Computed values

Compound & Method & Result \\
\hline
phosphorene/gallium germanium telluride van der Waals heterostructure & r2SCAN+rVV10 with HSE06 band edges & conduction band lineup (phosphorene measured from GaGeTe) -0.0258 eV \\
Re(0001) on Mo2N(001) (anti-anatase structure) & r2SCAN+rVV10 & ideal work of separation (W$_{sep}$) 4.11 J/m²; work of adhesion (capped at twice the metal surface energy) 4.11 J/m²; angle of contact 73.6 deg; interfacial distance 2.27 angstrom \\